First-principles data

According to PET-MAD-S 1.6+D3(BJ) (machine-learned potential), W4S3Se5 (Pm) (-0.8% biaxial strain in the (001) plane) has an energy relative to the unstrained cell of 2.084 meV/atom and a mean in-plane stress, positive in tension of -2.136 GPa.